First-principles data

1. Mg4Se3S (Pm-3m): DFT-r2SCAN rate of change of the band gap with pressure 26.8 meV/GPa, calculated change in band gap per unit volumetric strain -1.85 eV, calculated derivative of the smallest direct gap with respect to ln V -1.85 eV, incompressibility K 69.0 GPa
2. C$_9$H$_6$N$_3$O$_7$Tb (P-1): r2SCAN+rVV10 (remark: 4f levels left out) rate of change of the band gap with pressure 57.8 meV/GPa, calculated change in band gap per unit volumetric strain -1.40 eV, calculated derivative of the smallest direct gap with respect to ln V -1.04 eV, incompressibility K 24.3 GPa
3. CuSeO$_3$ (P-1): DFT-r2SCAN rate of change of the band gap with pressure 29.9 meV/GPa, calculated change in band gap per unit volumetric strain -0.49 eV, calculated derivative of the smallest direct gap with respect to ln V -0.18 eV, d(log moment)/d(log volume) 0.02, incompressibility K 16.3 GPa
4. Sc$_2$CF$_2$ (P-3m1): r2SCAN+rVV10 rate of change of the band gap with pressure 4.0 meV/GPa, calculated change in band gap per unit volumetric strain -0.24 eV, calculated derivative of the smallest direct gap with respect to ln V -0.46 eV, incompressibility K 60.5 GPa